{"formula": "Ga dangling bond (backed by three As) with Si in place of the Ga near the interface of Al2O3 on In0.5Ga0.5As(110)", "case": "1.1 Å beneath interface 1 in In0.5Ga0.5As, upper (110) In0.5Ga0.5As–Al2O3 interface", "xc": "HSE06 hybrid DFT", "remark": "one site in one model; one charge is only metastable; this method missed its lab check", "thermodynamic charge transition level ε(+2/+1) referenced to the In0.5Ga0.5As valence band maximum [eV]": -0.01}